## wurtzite ZnO doped with 8.33% Cd on the cation sites, σ = 0, single SQS configuration, Zn44Cd4O48
r2SCAN meta-GGA results
remark: not checked against measurements
unit-cell dimension a: 3.267 Å
c lattice parameter: 5.249 Å

## GaN:Zr with compensating cation vacancies, layered hexagonal with the layers fixed flat, cation-site fractions 12.5% Zr and 4.17% vacant, σ = 0, single SQS configuration, Ga40Zr6N48
DFT (PBEsol) results
remark: not checked against measurements
unit-cell dimension a: 3.361 Å
c lattice parameter: 4.707 Å

## rs-GaN with 6.25% Hf and 2.08% charge-compensating vacancies on the cation sites, σ = 0, single SQS configuration, Ga44Hf3N48
DFT (PBEsol) results
remark: not checked against measurements
unit-cell dimension a: 4.247 Å

## wurtzite AlN doped with 50% Sc on the cation sites, (0001) film, equibiaxial strain -2%, one SQS realization, cell contents Al24Sc24N48
r2SCAN meta-GGA results
remark: not checked against measurements
unit-cell dimension a: 3.309 Å
c lattice parameter: 5.067 Å

## rutile-phase TiO2, (001) film strained 25% of the way to the lattice of SnO2, space group I212121, the ideal rutile cell's axes a ≤ b
r²SCAN+rVV10 results
remark: not checked against measurements; its symmetry isn't settled
length of lattice vector a: 4.625 Å
unit-cell dimension b: 4.625 Å
unit cell parameter c: 2.936 Å
volume per f.u.: 31.39 Å³

## a (001) superlattice of rock-salt MgO and BeO, 7 and 1 cation planes in turn, stress-free, space group P21, pseudocubic axes a ≤ b
DFT (PBEsol) results
remark: not checked against measurements; functionals give different space groups
length of lattice vector a: 4.220 Å
unit-cell dimension b: 4.225 Å
unit cell parameter c: 4.118 Å
volume per f.u.: 18.35 Å³
max(abs(α − 90°), abs(β − 90°), abs(γ − 90°)): 0.4 °

## vacancy-compensated Sc-doped Pca2₁ HfO2, Sc on 12.5% of cation sites and vacancies on 3.12% of O sites, (111) film, equibiaxial strain -2%, one SQS realization, cell contents Hf28Sc4O62
DFT (PBEsol) results
remark: not checked against measurements
unit-cell dimension a: 5.153 Å
cell length b: 5.000 Å
c lattice parameter: 5.039 Å

## Sc-doped polar orthorhombic (Pca2_1) Hf0.5Zr0.5O2 with Sc on 6.25% of cation sites, compensating vacancies on 1.56% and uncompensated vacancies on 1.56% of the O sites, σ = 0, single SQS configuration, Hf15Zr15Sc2O62
HSE06 hybrid DFT results
remark: not checked against measurements
unit-cell dimension a: 5.250 Å
cell length b: 5.046 Å
c lattice parameter: 5.075 Å

## perovskite SrTiO3 with 2 Gd substituting for Sr and 1 Sr vacancy per 4 formula units, unstressed, most stable arrangement identified, Pm space group, pseudo-cubic notation with a ≤ b ≤ c
r²SCAN+rVV10 results
remark: not checked against measurements
length of lattice vector a: 3.799 Å
unit-cell dimension b: 3.833 Å
unit cell parameter c: 3.858 Å
volume per f.u.: 56.16 Å³
mean interoctahedral B–X–B bond angle: 154.7 °
max(abs(α − 90°), abs(β − 90°), abs(γ − 90°)): 0.9 °

## (100)-oriented TiO2/SnO2 superlattice in the rutile structure, stress-free P2 phase, 1/3 cation-plane repeat, a, b, c directions of ideal rutile
r²SCAN+rVV10 results
remark: not checked against measurements
length of lattice vector a: 4.713 Å
unit-cell dimension b: 4.712 Å
unit cell parameter c: 3.146 Å
volume per f.u.: 34.93 Å³
max(abs(α − 90°), abs(β − 90°), abs(γ − 90°)): 0.4 °

## Zn-Ti co-doped h-BN-like GaN (8.33% Zn, 8.33% Ti of cation sites), constrained to be planar, σ = 0, single SQS configuration, Ga40Zn4Ti4N48
DFT-LDA results
remark: not checked against measurements
unit-cell dimension a: 3.294 Å
c lattice parameter: 4.637 Å

## hcp Cd
RPBE results
length of lattice vector a: 3.081 Å
unit-cell parameter c: 5.928 Å
experiment: a = 2.979, c = 5.619 Å (hcp)

## AlN (wurtzite), Mg content 16.7% and Ti content 16.7% of cation sites, σ = 0, single SQS configuration, Al32Mg8Ti8N48
DFT (PBEsol) results
remark: not checked against measurements
unit-cell dimension a: 3.193 Å
c lattice parameter: 5.006 Å

## rock-salt MgO supercell with 1 of its 16 Mg atoms replaced by Be, (001) film, 0% epitaxial strain, R3m structure, pseudocubic cell with a ≤ b
r²SCAN+rVV10 results
remark: not checked against measurements
length of lattice vector a: 4.175 Å
unit-cell dimension b: 4.175 Å
unit cell parameter c: 4.175 Å
volume per f.u.: 18.19 Å³
max(abs(α − 90°), abs(β − 90°), abs(γ − 90°)): 0.2 °

## polar orthorhombic (Pca21) Hf0.5Zr0.5O2 with uncompensated vacancies on 1.56% of the O sites, (001) film at -2% biaxial strain, one quasi-random Hf16Zr16O63 cell
DFT (PBEsol) results
remark: not checked against measurements
unit-cell dimension a: 5.136 Å
cell length b: 4.934 Å
c lattice parameter: 5.119 Å

## vacancy-compensated Ga-doped Pca2₁ ZrO2, Ga on 12.5% of cation sites and vacancies on 3.12% of O sites, σ = 0, single SQS configuration, Zr28Ga4O62
r2SCAN meta-GGA results
remark: not checked against measurements; the polar phase is strongly distorted
unit-cell dimension a: 5.283 Å
cell length b: 5.054 Å
c lattice parameter: 5.090 Å

## layered hexagonal AlN, held flat, epitaxial constraint: wurtzite-phase (0001), biaxial strain +2%
r2SCAN meta-GGA results
remark: not checked against measurements
unit-cell dimension a: 3.169 Å
c lattice parameter: 4.303 Å

## vacancy-compensated Dy-doped Pca2₁ Hf0.5Zr0.5O2, Dy on 12.5% of cation sites and vacancies on 3.12% of O sites, σ = 0, single SQS configuration, Hf14Zr14Dy4O62
r²SCAN+rVV10 results
remark: not checked against measurements
unit-cell dimension a: 5.259 Å
cell length b: 5.081 Å
c lattice parameter: 5.129 Å

## La3TlC (#221)
r2SCAN meta-GGA results
length of lattice vector a: 5.247 Å

## vacancy-compensated Ca-doped Pca2₁ Hf0.5Zr0.5O2, Ca on 6.25% of cation sites and vacancies on 3.12% of O sites, (111) film, equibiaxial strain -2%, one SQS realization, cell contents Hf15Zr15Ca2O62
r²SCAN+rVV10 results
remark: not checked against measurements
unit-cell dimension a: 5.211 Å
cell length b: 5.012 Å
c lattice parameter: 5.078 Å

## anatase-phase TiO2 in which 1 Nd and 1 Ta replace Ti atoms in a cell of 8 formula units, relaxed to zero stress, lowest-energy configuration sampled, SG P1, axes as in ideal anatase, a ≤ b
DFT (PBEsol) results
remark: not checked against measurements
length of lattice vector a: 3.777 Å
unit-cell dimension b: 3.833 Å
unit cell parameter c: 10.340 Å
volume per f.u.: 37.42 Å³
max(abs(α − 90°), abs(β − 90°), abs(γ − 90°)): 0.9 °

## polar orthorhombic (Pca21) HfO2 with Ca on 6.25% of the cation sites and Mo on 6.25% of the cation sites, stress-free, one quasi-random Hf28Ca2Mo2O64 cell
HSE06 hybrid DFT results
remark: not checked against measurements
unit-cell dimension a: 5.263 Å
cell length b: 5.044 Å
c lattice parameter: 5.075 Å

## zinc blende GaN with Lu on 33.3% of the cation sites, stress-free, one quasi-random Ga32Lu16N48 cell
DFT-LDA results
remark: not checked against measurements
unit-cell dimension a: 4.647 Å

## wurtzite Al0.67Sc0.33N doped with 12.5% Gd on the cation sites, σ = 0, single SQS configuration, Al26Sc16Gd6N48
HSE06 hybrid DFT results
remark: not checked against measurements
unit-cell dimension a: 3.369 Å
c lattice parameter: 5.045 Å

## wurtzite AlN with Ge on 12.5% of the cation sites and compensating vacancies on 4.17% of the cation sites, stress-free, one quasi-random Al40Ge6N48 cell
HSE06 hybrid DFT results
remark: not checked against measurements
unit-cell dimension a: 3.114 Å
c lattice parameter: 4.984 Å

## AlN (wurtzite), In content 8.33% of all cation sites, adjacent basal planes filled in turn by In, fully relaxed Al44In4N48 supercell
r²SCAN+rVV10 results
remark: not checked against measurements
unit-cell dimension a: 3.137 Å
c lattice parameter: 5.045 Å

## wurtzite AlN with Zn on 6.25% of the cation sites and compensating vacancies on 2.08% of the N sites, stress-free, one quasi-random Al45Zn3N47 cell
r²SCAN+rVV10 results
remark: not checked against measurements
unit-cell dimension a: 3.121 Å
c lattice parameter: 4.993 Å

## perovskite superlattice with SrTiO3 and CaHfO3 layered parallel to the (110) plane, 1 and 1 cation planes in turn, stress-free, space group Ccc2, pseudocubic axes a ≤ b
DFT-LDA results
remark: not checked against measurements
length of lattice vector a: 3.882 Å
unit-cell dimension b: 3.882 Å
unit cell parameter c: 3.988 Å
volume per f.u.: 60.08 Å³
mean interoctahedral B–X–B bond angle: 153.0 °
max(abs(α − 90°), abs(β − 90°), abs(γ − 90°)): 0.1 °

## ZrCo3B2 (#166)
r2SCAN meta-GGA results
a (hexagonal axes): 8.343 Å
c (hexagonal axes): 8.994 Å

## perovskite-phase CaTiO3, (110) film clamped to the lattice of SrRuO3, space group Pna21, pseudocubic axes a ≤ b
DFT (PBEsol) results
remark: not checked against measurements
length of lattice vector a: 3.809 Å
unit-cell dimension b: 3.809 Å
unit cell parameter c: 3.900 Å
volume per f.u.: 56.53 Å³
mean interoctahedral B–X–B bond angle: 153.5 °
max(abs(α − 90°), abs(β − 90°), abs(γ − 90°)): 2.8 °

## perovskite-phase LaLuO3, (001) film, -3% epitaxial strain, P21/m structure, pseudocubic cell with a ≤ b
r²SCAN+rVV10 results
remark: not checked against measurements
length of lattice vector a: 4.026 Å
unit-cell dimension b: 4.026 Å
unit cell parameter c: 4.266 Å
volume per f.u.: 69.11 Å³
mean interoctahedral B–X–B bond angle: 142.8 °
max(abs(α − 90°), abs(β − 90°), abs(γ − 90°)): 1.6 °

## vacancy-compensated Al-doped Pca2₁ Hf0.5Zr0.5O2, Al on 6.25% of cation sites and vacancies on 1.56% of O sites, (001) film, equibiaxial strain +2%, one SQS realization, cell contents Hf15Zr15Al2O63
DFT (PBEsol) results
remark: not checked against measurements
unit-cell dimension a: 5.335 Å
cell length b: 5.115 Å
c lattice parameter: 4.988 Å